First-principles data

At the PBE level, ZrTiO₄(100) (Pmma, no. 51) (thickness t = 3.9 Å) (remark: doubtful: it includes the strain energy of another functional's geometry) shows a surface formation energy of 0.6 J/m2.